Simulation summary

| Formula | Case | Theory | Remark | min E_seg vs. substitutional solute in bulk MoSi2 (E_seg < 0: segregation favored) [eV] |
|---|---|---|---|---|
| Co substituting for Mo at the coincidence interface of tetragonal MoSi2(110) with β-Si3N4(0001) | one solute atom per 0.53 nm², matched at 3:1 surface cells, rotated by 29.9°, Si3N4 strained by 3.1% and 2.8% | RPBE | not checked against measurements; an idealized interface, with no sites tried inside the Si3N4 | -2.75 |